First-principles data

spinel CdAl2O4 in Fd-3m, +1.5% shear strain between [110] and [001] by DFT-r2SCAN -> static permittivity 9.2